Simulation summary

InAsS4 (I-4) by r2SCAN+rVV10 → density 3.48 g/cm³, energy above competing phases 84 meV/atom, cohesive energy 3.31 eV/atom
Mg11HgAs8 (C2), temperature: 300 by r2SCAN+rVV10 → share of the heat-carrying phonons' scattering that is by four-phonon collisions at 300 K by the Boltzmann equation in r2SCAN 13.9 %, free path beyond which half of the heat is carried at 300 K by the Boltzmann equation in r2SCAN 42.8 nm
barium aluminum germanide (Ba3Al2Ge3) (P-62m) by vdW-DF3-opt2 → calculated band gap 0.00 eV
lutetium vanadium oxide (Lu3VO7) (C2/m) by r²SCAN → bulk modulus 119 GPa
Co3Sn2Ge (P6/mmm), (20-21) surface by r²SCAN → work function 4.50 eV
CsI2Cl (P6_3/mmc) by HSE06+D3 → calculated band gap 2.07 eV
barium chromium oxide (Ba3CrO5) (P4/ncc) by r2SCAN+U → net magnetic moment 0.00 μB/atom
ScAsS3 (P21/m) by r²SCAN → net magnetic moment 0.00 μB/atom